DFT results

Q: What does r²SCAN+rVV10 give for BiSn2Y6Se3 (space group C2/m, #12)?
A: The minimum yttrium–selenium bond distance d_min is 2.95 Å, the minimum yttrium–tin bond distance d_min is 2.99 Å and the minimum yttrium–bismuth bond distance d_min is 3.06 Å.

Q: What does r2SCAN give for freieslebenite (PbAgSbS3)?
A: The minimum antimony–sulfur bond distance d_min is 2.46 Å, the minimum silver–sulfur bond distance d_min is 2.59 Å and the minimum lead–sulfur bond distance d_min is 2.87 Å.

Q: What does r2SCAN give for AlMo4V5 (space group P4/mmm, #123)?
A: The minimum vanadium–molybdenum bond distance d_min is 2.59 Å and the minimum vanadium–aluminum bond distance d_min is 2.68 Å.

Q: What does r2SCAN give for Pt3Se4 (space group Fd-3m)?
A: The minimum platinum–selenium bond distance d_min is 2.46 Å.

Task: estimate the r2SCAN result for Ga3Ba2Si (space group Fmmm, #69).
Answer: minimum gallium–silicon bond distance d_min 2.48 Å and minimum barium–gallium bond distance d_min 3.54 Å

Task: estimate the r²SCAN+rVV10 result for PaPb2Rb2S6 (space group C2/m, #12).
Answer: minimum protactinium–sulfur bond distance d_min 2.65 Å, minimum lead–sulfur bond distance d_min 2.87 Å and minimum rubidium–sulfur bond distance d_min 3.31 Å

Task: estimate the r²SCAN+rVV10 result for Ce3NaRb3S8 (space group R-3m, #166).
Answer: minimum cerium–sulfur bond distance d_min 2.71 Å, minimum sodium–sulfur bond distance d_min 2.90 Å and minimum rubidium–sulfur bond distance d_min 3.29 Å

Task: estimate the r2SCAN result for Sn2Al3FeZr3 (space group P-62m, #189).
Answer: minimum iron–aluminum bond distance d_min 2.56 Å, minimum zirconium–iron bond distance d_min 2.59 Å and minimum aluminum–tin bond distance d_min 2.80 Å

Q: What does r2SCAN give for Rb2GdGaSi4O12 (space group C2/c)?
A: The minimum silicon–oxygen bond distance d_min is 1.60 Å, the minimum gallium–oxygen bond distance d_min is 1.81 Å, the minimum gadolinium–oxygen bond distance d_min is 2.26 Å and the minimum rubidium–oxygen bond distance d_min is 2.85 Å.

Task: estimate the r2SCAN result for Sc3ZrRh4 (space group R-3m).
Answer: minimum zirconium–rhodium bond distance d_min 2.77 Å and minimum scandium–rhodium bond distance d_min 2.78 Å

Task: estimate the r²SCAN+rVV10 result for OsLa3Cl3 (space group P21/m, #11).
Answer: minimum lanthanum–osmium bond distance d_min 2.57 Å and minimum lanthanum–chlorine bond distance d_min 2.92 Å

Task: estimate the r2SCAN result for PbCr4S8 (space group C2/m).
Answer: minimum chromium–sulfur bond distance d_min 2.34 Å and minimum lead–sulfur bond distance d_min 2.92 Å

Q: What does r2SCAN give for VMnGe (space group Pnma)?
A: The minimum manganese–germanium bond distance d_min is 2.45 Å and the minimum vanadium–germanium bond distance d_min is 2.58 Å.

Task: estimate the r2SCAN result for TiMn3Ga2C2 (space group P3m1).
Answer: minimum manganese–carbon bond distance d_min 1.95 Å, minimum titanium–carbon bond distance d_min 2.12 Å and minimum manganese–gallium bond distance d_min 2.67 Å

Q: What does r²SCAN+rVV10 give for Au4KCsP2 (space group I-4m2, #119)?
A: The minimum gold–phosphorus bond distance d_min is 2.32 Å, the minimum potassium–gold bond distance d_min is 3.73 Å and the minimum cesium–gold bond distance d_min is 3.76 Å.

Q: What does r2SCAN give for Ca3MgCu (space group P21/m)?
A: The nearest-neighbour Cu–Cu distance is 2.45 Å, the minimum calcium–copper bond distance d_min is 3.04 Å and the minimum calcium–magnesium bond distance d_min is 3.32 Å.

Q: What does r2SCAN give for Na3Mn2ThSe6 (space group C2/m)?
A: The minimum manganese–selenium bond distance d_min is 2.67 Å, the minimum thorium–selenium bond distance d_min is 2.88 Å and the minimum sodium–selenium bond distance d_min is 2.89 Å.

Task: estimate the r²SCAN+rVV10 result for Bi2Zn2Sr (space group I4/mmm, #139).
Answer: nearest-neighbour Zn–Zn distance 2.37 Å, minimum zinc–bismuth bond distance d_min 2.91 Å and minimum strontium–bismuth bond distance d_min 3.67 Å

Task: estimate the r2SCAN result for WRbSbO6 (space group Ima2, #46).
Answer: minimum tungsten–oxygen bond distance d_min 1.78 Å, minimum antimony–oxygen bond distance d_min 1.96 Å and minimum rubidium–oxygen bond distance d_min 2.97 Å

Task: estimate the r2SCAN result for Pd6Pt2Sn (space group C2/m).
Answer: nearest-neighbour Pt–Pt distance 2.74 Å, minimum palladium–platinum bond distance d_min 2.76 Å and minimum palladium–tin bond distance d_min 2.77 Å

Q: What does r2SCAN give for AgHfB2O6 (space group C2/c, #15)?
A: The minimum boron–oxygen bond distance d_min is 1.35 Å, the minimum hafnium–oxygen bond distance d_min is 2.04 Å and the minimum silver–oxygen bond distance d_min is 2.14 Å.

Q: What does r2SCAN give for Y2Ag4Al3 (space group Fmmm)?
A: The nearest-neighbour Al–Al distance is 2.66 Å, the nearest-neighbour Ag–Ag distance is 2.76 Å and the minimum yttrium–silver bond distance d_min is 3.11 Å.

Q: What does r2SCAN give for Pa2BiRb3O9 (space group P-3m1, #164)?
A: The minimum bismuth–oxygen bond distance d_min is 2.13 Å, the minimum protactinium–oxygen bond distance d_min is 2.17 Å and the minimum rubidium–oxygen bond distance d_min is 3.04 Å.

Task: estimate the r2SCAN result for Ru4Ti3Ge (space group Pmmm, #47).
Answer: minimum titanium–ruthenium bond distance d_min 2.61 Å and minimum ruthenium–germanium bond distance d_min 2.63 Å